Simulation summary

intermediate formed when Ta(CH3)3Cl2 undergoes gas-phase ligand exchange with Zn(C2H5)2 to yield Ta(C2H5)(CH3)2Cl2 and Zn(C2H5)(CH3), multiplicity 1, old and new bonds coexisting, off-pathway / PBE0-D3(BJ)//ωB97X-D3(BJ) (remark: not checked against measurements) / H_rel (298 K, separated reactants as zero): 15.3 kJ/mol
the product complex of the gas-phase silylation ZrF4 + Si2Cl6 → Zr(SiCl3)F3 + SiCl3F, singlet / r2SCAN-D4//ωB97X-D3(BJ) (remark: not checked against measurements) / H_rel (298 K, separated reactants as zero): 38.6 kJ/mol
gas-phase MoH(O)2Cl···BH3 adduct formed prior to ligand exchange to MoH2(O)2 and BH2Cl, spin singlet / r2SCAN-D4//ωB97X-D3(BJ) (remark: not checked against measurements) / H_rel (298 K, separated reactants as zero): -149.4 kJ/mol
reactant complex of the gas-phase ligand exchange Sn(N(CH3)2)4 + SiH2Cl2 → Sn(N(CH3)2)3Cl + SiH2ClN(CH3)2, spin singlet / PW6B95-D3(BJ)//ωB97X-D3(BJ) (remark: not checked against measurements) / H_rel (298 K, separated reactants as zero): -40.9 kJ/mol